First-principles data

| Compound | Space group | System | Theory | Remark | E_opt (vertical), electron photoionization to the conduction band from charge -3 [eV] |
|---|---|---|---|---|---|
| monoclinic HfO2 | P2_1/c | osmium-for-hafnium substitution, spin magnetic moments of 0 and 1 μB in charge states -2 and -3, respectively | DD-r2SCAN | a lower electronic state was found; one charge is never the lowest (negative U); such values missed their lab check | 3.40 |